DFT results

Compound	System	Theory	Remark	Lower limit of log10 of the uptake rate on Ru(0001) over that on SiO2 (150 °C)	Upper limit of log10 of the uptake rate on Ru(0001) over that on SiO2 (150 °C)
bare Ru(0001) as against amorphous SiO<sub>2</sub> with 4.1 × 10¹⁴ OH/cm²	initial uptake of (ethylcyclopentadienyl)(pyrrolyl)ruthenium after the inhibitor aniline (100 Pa; a full layer wherever it stays), at 10 Pa precursor	transition-state theory on rev-vdW-DF2//r2SCAN+rVV10 (no better than guessing on published processes)	this method missed its lab check on sticking probabilities; first steps on ideal surfaces, not a film's selectivity; one patch of a glass that a learned potential made; the limits are for a further step that takes 1 s or no time; the slab has a lower form; this approach missed its lab check on selectivity; uptake on Ru(0001) may be too high; uptake on SiO2 is rough	0.0	6.9